## 1T-SnSe2 in P-3m1, +3% shear strain between [1-100] and [11-20]
PBE+D3(BJ) results
remark: without LO-TO splitting
top optical phonon: 240 cm⁻¹

## Mo3 S6 Se2 Ta1 in Imm2, -2% [100] uniaxial strain
AM05 results
remark: doubtful
density of states within about 0.4 eV of the Fermi level: 0.241 states/eV per atom